DFT results

chromium carbide Cr₃C in Pnma, #62 by WC -> N(E) within ~0.4 eV of E_F 0.823 states/eV per atom
ordered Mg₀.₅Zn₀.₅O in R3̄m, #166, +1% (0001) biaxial strain by GLLB-SC -> average electron effective mass 0.32 m_0
barium aluminum ruthenium oxide BaAl₂RuO₆ in P2₁/m, #11 by MACE-MPA-0 (machine-learned potential) -> modulus of rigidity (Hill average) 25.89 GPa, Young's modulus (Voigt–Reuss–Hill average) 66.10 GPa
NbSi3C2Ge2 in Cm by PBEsol -> N(E) within ~0.2 eV of E_F 0.193 states/eV per atom